DFT results

Q: What does r2SCAN give for the (111) facet of NiZnP in P4/nmm, No. 129 (spin-paired calculation)?
A: The work function is 4.7 eV.

Task: estimate the r²SCAN, against HSE06's band edges result for a Ni atom occupying a Cu lattice site in Li2CuSnBS5 in C222_1, No. 20.
Answer: defect's donor level, below the conduction-band bottom 1.89 eV, defect's acceptor level, above the valence-band top 2.18 eV, defect's deepest level, from the nearer band edge 0.64 eV, peak of the defect's emission 1.68 eV and defect's classical barrier to capture 3.30 eV